First-principles data

CKN3O2 (P2_1/c) by hybrid DFT (HSE06) → calculated band gap 4.7 eV
S4Sr2V (P2_1/m) by hybrid DFT (HSE06) → calculated band gap 1.9 eV
DyCu2In (Fm-3m) by DFT (r2SCAN) (remark: 4f levels left out) → calculated band gap 0.0 eV
GdPdZn (P-62m) by DFT (r2SCAN) → calculated band gap 0.0 eV
ZrPdGe (Pnma) by hybrid DFT (HSE06) → calculated band gap 0.0 eV
ClGdH2S2 (P2_1/m) by hybrid DFT (HSE06) → calculated band gap 3.3 eV
BaCoO6Ru (P312) by hybrid DFT (HSE06) → calculated band gap 1.1 eV
BiCaRb (P4/nmm) by hybrid DFT (HSE06) → calculated band gap 1.5 eV
C2H6N8O5 (P-1) by hybrid DFT (HSE06) → calculated band gap 4.9 eV
europium(III) chloride (P2_1/m) by hybrid DFT (HSE06) → calculated band gap 1.5 eV
Bi4Po3S3 (R3m) by hybrid DFT (HSE06) → calculated band gap 0.5 eV
B2IrRhSr (I-4m2) by DFT (r2SCAN) → calculated band gap 0.0 eV
N3YZr2 (I4/mmm) by hybrid DFT (HSE06) → calculated band gap 0.0 eV
AlK6Na3Sb4 (P6_3/mmc) by hybrid DFT (HSE06) → calculated band gap 1.4 eV
gamma-Bi2MoO6 by GW (G0W0 from r2SCAN) → calculated band gap 3.6 eV; vs experimental value: band gap 2.6 eV
MgRh2Sn (P4/mmm) by DFT (r2SCAN) → calculated band gap 0.0 eV